Task: estimate the r2SCAN meta-GGA result for ScInN2 (space group Pna21).
Answer: formation energy -1.02 eV per atom

Task: estimate the DFT (PBEsol) result for BaAl₂TiO₆ (space group P4/mmm).
Answer: formation energy -2.65 eV per atom